DFT results

| Compound | Case | Method | Remark | FS segregation energy with the solute in its most stable site on either fracture surface, substitutional site in bulk Al as zero (negative = bound) [eV] |
|---|---|---|---|---|
| Mg-doped Al Σ5 (210)[001] symmetric tilt grain boundary (fcc) | one solute atom per 0.89 nm² | DFT (r2SCAN) | not checked against measurements | -0.42 |